KNaLiAlH₆ (space group F4̄3m) was studied in HSE06 (remark: doubtful: it includes the strain energy of another functional's geometry), where its energy of mixing from K2LiAlH6 and Na2LiAlH6 in the Fm-3m structure equals 8.302 meV/atom.